[PBEsol] Li2GeSe3 (#44) (remark: without LO-TO splitting): highest zone-center phonon frequency = 364 cm-1
[GFN1-xTB (tight binding)] ordered Zr0.25Ti0.75S2 (#166), P = 1.5 GPa (remark: without LO-TO splitting): highest zone-center phonon frequency = 355 cm-1
[PBEsol+D3(BJ)] IO2F (Cc), +3% biaxial strain in the (010) plane (remark: doubtful: it relaxed to a cell whose proportions differ from the given one's by over 8%; without LO-TO splitting): highest zone-center phonon frequency = 781 cm-1
[PBEsol] antiperovskite Ca3SnO (#221), -4.5% strain along the [111] axis, no transverse cell relaxation (remark: without LO-TO splitting): highest zone-center phonon frequency = 334 cm-1
[MACE-MPA-0 (machine-learned potential)] Mg2NbPd3 (#123) (remark: without LO-TO splitting): highest zone-center phonon frequency = 272 cm-1
[PET-OMAD-S (machine-learned potential)] GeSiC (#44), uniaxially strained by +3% along [100] (remark: without LO-TO splitting): highest zone-center phonon frequency = 650 cm-1
[HSE06] TaSi2 (#63), at the lattice parameters of HfSi2 (remark: without LO-TO splitting): highest zone-center phonon frequency = 374 cm-1
[HSE12s] LaAuGa6 (#123), P = 10 GPa (remark: without LO-TO splitting): highest zone-center phonon frequency = 296 cm-1
[MACE-MPA-0 (machine-learned potential)] CaGeN (P4/nmm), +1% uniaxial strain along [001] (remark: without LO-TO splitting): highest zone-center phonon frequency = 729 cm-1
[r2SCAN] stannite-type Cu2ZnSiTe4, uniaxially strained by +0.75% along [110] (remark: without LO-TO splitting): highest zone-center phonon frequency = 345 cm-1
[rVV10] ZrMoS4 (#59) (remark: without LO-TO splitting): highest zone-center phonon frequency = 369 cm-1
[PBEsol] Ti4N (#221) (remark: without LO-TO splitting): highest zone-center phonon frequency = 619 cm-1
[rVV10] Sn2Se3 (#166), at the lattice parameters of Sn2Te3 (remark: without LO-TO splitting): highest zone-center phonon frequency = 154 cm-1
[PET-OMat-S (machine-learned potential)] CaZn2Al2 (#129) (remark: without LO-TO splitting): highest zone-center phonon frequency = 304 cm-1
[MACE-MPA-0 (machine-learned potential)] RbScZnBr6 (#149) (remark: without LO-TO splitting): highest zone-center phonon frequency = 251 cm-1
[PBEsol] Lu3TaN4 (#65) (remark: without LO-TO splitting): highest zone-center phonon frequency = 609 cm-1